Computed values

trigonal Mn$_2$PCl (space group P3m1), collinear AFM, moments changing sign from one (11$\bar{2}$0) plane to the next by PBEsol -> density of states N(E) averaged over approximately E$_F$ ± 0.2 eV 0.609 states/eV per atom, largest local magnetic moment (spin contribution) 3.391 Bohr magnetons, E − E$_{FM}$ (FM-initialized reference) -107.3 meV per Mn atom